Formula & System & Functional & Remark & Zn 2p3/2 core ionization energy (relative to the vacuum level of the surface with no adsorbate, calibrated using one experimental peak) [eV] \\
\hline
fluorinated wurtzite ZnO(10-10), with 11.9 F per nm² & surface Zn atom (bonded to O and 2 F, and to O of the adsorbate; 0.3 Å below the adsorbate-free surface's top heavy atom) beside intact adsorbed hexafluoroacetylacetone (enol), coverage 0.75 per nm² & PBEsol ΔSCF on r2SCAN+rVV10 geometries & its lab check passed, but had no case like this; the surface is metastable, as it has a lower form; its calibration, in a metal, may not carry over; at best metastable, as a reacted form is lower; a bond of the surface opens & 1028.36 \\